| Compound | Symmetry | System | Functional | Remark | Result |
|---|---|---|---|---|---|
| Fe₂Ge₃ | P-4c2 | neutral germanium vacancy (V(Ge)) (5-fold site), 40-site supercell | r2SCAN+rVV10 | doubtful | net spin magnetic moment per cell 4 μB; largest on-site spin moment 2.034 μB |
| Cu₂CrSe₄ | I-42m | - | rVV10 | - | calculated energy gap between occupied and unoccupied states 0.092 eV |
| Hf2Cr3Al | R-3m | - | DFT (r2SCAN) | - | average DOS within approximately ±0.4 eV of the Fermi level 1.044 states/eV per atom |
| MgPb₂I₆ | C2/m | - | rVV10 | - | lowest Γ-point phonon frequency excluding acoustic modes (imaginary reported as negative) 13.69 cm⁻¹ |
| RbCl | R3m | barium atom occupying a rubidium lattice site (Ba(Rb)) (site 1 of 2), site fraction 1/14 | PBEsol+D3(BJ) | doubtful | net spin magnetic moment per cell 0.360 μB; largest on-site spin moment 0.004 μB |
| Hg₃S₂Te (010) surface | Cc | film 13.0 angstroms in thickness | HSEsol | - | ionization potential 5.72 eV |
| HgZn3S3Te | P3m1 | P substituting for S (next to 3 Hg and 1 Zn), 1 in 12 | PBEsol+D3 | doubtful | net spin magnetic moment per cell 0.500 μB; largest on-site spin moment 0.035 μB |
| CsGaBr₄ (100) surface | Pnma | film 12.2 angstroms in thickness | PBEsol+SOC | - | ionization potential 6.68 eV |
| Mg₂Rh₃Si (010) surface | Cmmm | film 6.3 angstroms in thickness | hybrid DFT (HSE06) | - | E_vac − E_F 4.44 eV |
| SrAlSiH | - | (11-20) surface slab, thickness of about 8 Å, with substitution of the outermost H by Br | hybrid DFT (HSE06) | - | CBM depth below vacuum 3.52 eV |
| CaAgZn₄ | F-43m | neutral calcium-on-silver antisite defect (Ca(Ag)), relative to the pure elements, supercell of 24 atoms | DFT (PBEsol) | doubtful | energy of formation -0.35 eV |
| Nb2WMo3 | Cmmm | (010) surface, 20.2 Å film | DFT (PBEsol) | - | γ_surf 3.07 J m-2 |